DFT results

| formula | symmetry | method | computed band gap [eV] |
|---|---|---|---|
| orthorhombic ordered Ga0.5Al0.5N | Pmc21, No. 26 | hybrid DFT (HSE06) | 4.38 |